formula & system & functional & remark & result \\
\hline
GaN & complex formed by a Ga vacancy defect and a S substitutional on N, charge 0, spin 1, about C1 symmetry, nucleus: N with 3 Ga at 1.93 to 1.94 Å, with the most spin, mean of 2 alike & DD-PBE0 on HSE06 geometries & - & isotropic hyperfine parameter A$_{iso}$ of ¹⁴N 17.2 MHz; axial part b of the ¹⁴N hyperfine interaction (A∥ = a$_{iso}$ + 2b) 19.1 MHz; ¹⁴N nuclear quadrupole coupling constant 4.03 MHz; site spin magnetisation (Voronoi-cell integration) 0.827 electrons \\
a shorted capacitor of polar (Pca21) Hf0.5Zr0.5O2 (001) between W(110) electrodes & 8 cation planes thick, ordered alloy, bcc W strained to fit the film, single domain, polarization counted from cubic fluorite, with Ga in place of all the outermost cations and 1/2 O removed for each outermost cation at its top interface, at the top electrode & r2SCAN+rVV10 & this method missed its lab check; an interface reacted; includes any change in the interface's bonding & n-type SBH difference between polarization states (away from minus toward the electrode) 1.04 eV; λ$_{eff}$ 0.090 angstrom \\
hydroxylated monoclinic HfO$_2$ (001) with a bridging OH density of 7.6 nm⁻² & reaction O-H* + O-BCl2* → (O)2BCl* + HCl (later ligand exchange; following O-H* + BCl3 → O-BCl2* + HCl; the grafted B is bonded to two O of the surface), simulation box cross-sectional area: 1.06 nm2 & rev-vdW-DF2//r2SCAN+rVV10 & r2SCAN+rVV10 missed its lab check on barriers; a lower path may exist; the initial surface has a lower form; the products lie above the transition state; the saddle covers only part of the step & E$_a$ 0.41 eV \\
α-cristobalite SiO$_2$(101) surface with 4.9 single silanol groups per nm² & surface O atom (bonded to H and Si, and to Cu of the adsorbate; level with the adsorbate-free surface's top heavy atom) beside the adsorbed product of the step O-H* + Cu(dmap)2 → O-Cu(dmap)* + Hdmap (dmap = 1-dimethylamino-2-propoxo), θ = 0.61 nm⁻² & HSE06 ΔSCF on r2SCAN+rVV10 geometries & its lab check passed, but had no case like this; the product may have lower forms & E$_B$(O 1s) (adsorbate-free surface E$_{vac}$ = 0, calibrated to one experimental line) 538.94 eV; E$_B$(O 1s) − E$_B$(substrate O 1s) 0.99 eV \\